| compound | symmetry | case | method | remark | result |
|---|---|---|---|---|---|
| beta-gallium sesquioxide | - | Cd atom occupying a Ga lattice site, Ga sublattice position coordinated by 6 O atoms, mean separation 2.00 Å, total spin magnetization 2 μB (charge state +1), 1 μB (charge state 0) | HSE06 | such values missed their lab check | Franck–Condon shift d_FC in charge state +1, from the geometry of charge state 0 0.66 eV; Huang–Rhys S of the final charge state +1 after a vertical transition at the geometry of charge state 0 14; effective phonon energy at charge +1, +1/0 configuration coordinate 33 meV; Franck–Condon shift d_FC in charge state 0, from the geometry of charge state +1 0.74 eV; Huang–Rhys S of the final charge state 0 after a vertical transition at the geometry of charge state +1 15; effective phonon energy at charge 0, +1/0 configuration coordinate 38 meV |
| anatase (titanium(IV) oxide) | - | Mn atom occupying a Ti lattice site, total spin moment of 2 μB in the +1 charge state and 3 μB in the 0 charge state | HISS | the same atoms are lower as another defect; the spin is unsure; may be a broken-symmetry spin state; such values missed their lab check | Franck–Condon shift d_FC in charge state +1, from the geometry of charge state 0 1.47 eV; Huang–Rhys S of the final charge state +1 after a vertical transition at the geometry of charge state 0 33; effective phonon energy at charge +1, +1/0 configuration coordinate 40 meV; Franck–Condon shift d_FC in charge state 0, from the geometry of charge state +1 1.53 eV; Huang–Rhys S of the final charge state 0 after a vertical transition at the geometry of charge state +1 29; effective phonon energy at charge 0, +1/0 configuration coordinate 49 meV |
| alpha-aluminum(III) oxide | R-3c | In atom occupying an Al lattice site, total spin moment of 1 μB in the +1 charge state and 0 μB in the 0 charge state | HSE06 | from an extrapolated curve; such values missed their lab check | Franck–Condon shift d_FC in charge state +1, from the geometry of charge state 0 0.99 eV; Huang–Rhys S of the final charge state +1 after a vertical transition at the geometry of charge state 0 16 |
| rutile germanium(IV) oxide | - | Hg atom occupying a Ge lattice site, total spin moment of 0 μB in the +2 charge state and 1 μB in the +1 charge state | HSE06 | such values missed their lab check | Franck–Condon shift d_FC in charge state +2, from the geometry of charge state +1 0.78 eV; Huang–Rhys S of the final charge state +2 after a vertical transition at the geometry of charge state +1 11; effective phonon energy at charge +2, +2/+1 configuration coordinate 59 meV; Franck–Condon shift d_FC in charge state +1, from the geometry of charge state +2 0.90 eV; Huang–Rhys S of the final charge state +1 after a vertical transition at the geometry of charge state +2 13; effective phonon energy at charge +1, +2/+1 configuration coordinate 63 meV |
| diamond (carbon) | - | substitutional Na dopant, net magnetization 0 μB (q = +1), 1 μB (q = 0), metastable geometry for q = 0 | HSE06 | the spin is unsure; may be a broken-symmetry spin state; such values missed their lab check | Franck–Condon shift d_FC in charge state +1, from the geometry of charge state 0 0.16 eV; Huang–Rhys S of the final charge state +1 after a vertical transition at the geometry of charge state 0 4.8; effective phonon energy at charge +1, +1/0 configuration coordinate 34 meV; Franck–Condon shift d_FC in charge state 0, from the geometry of charge state +1 0.13 eV; Huang–Rhys S of the final charge state 0 after a vertical transition at the geometry of charge state +1 4.1; effective phonon energy at charge 0, +1/0 configuration coordinate 32 meV |
| zincblende zinc telluride | - | Sb atom occupying a Zn lattice site, total spin moment of 1 μB in the 0 charge state and 0 μB in the -1 charge state | DD-r2SCAN | such values missed their lab check | Franck–Condon shift d_FC in charge state 0, from the geometry of charge state -1 0.75 eV; Franck–Condon shift d_FC in charge state -1, from the geometry of charge state 0 0.49 eV |
| magnesium monoxide | Fm-3m | Pd atom occupying a Mg lattice site, total spin moment of 2 μB in the 0 charge state and 1 μB in the -1 charge state | DD-r2SCAN | such values missed their lab check | Franck–Condon shift d_FC in charge state 0, from the geometry of charge state -1 1.42 eV; Huang–Rhys S of the final charge state 0 after a vertical transition at the geometry of charge state -1 21; effective phonon energy at charge 0, 0/-1 configuration coordinate 61 meV; Franck–Condon shift d_FC in charge state -1, from the geometry of charge state 0 1.47 eV; Huang–Rhys S of the final charge state -1 after a vertical transition at the geometry of charge state 0 22; effective phonon energy at charge -1, 0/-1 configuration coordinate 61 meV |
| 4H-carborundum | P63mc | H interstitial defect next to interstitial C, total spin moment of 0 μB in the +1 charge state and 1 μB in the 0 charge state | HISS | such values missed their lab check | Franck–Condon shift d_FC in charge state +1, from the geometry of charge state 0 0.51 eV; Huang–Rhys S of the final charge state +1 after a vertical transition at the geometry of charge state 0 5.8; effective phonon energy at charge +1, +1/0 configuration coordinate 83 meV; Franck–Condon shift d_FC in charge state 0, from the geometry of charge state +1 0.53 eV; Huang–Rhys S of the final charge state 0 after a vertical transition at the geometry of charge state +1 5.9; effective phonon energy at charge 0, +1/0 configuration coordinate 86 meV |